Calculated properties

DFT (PBE) run on W2GeSiO8 in P3m1 (remark: doubtful) finished: DOS near E_F (about ±0.4 eV) = 0.269 states/eV per atom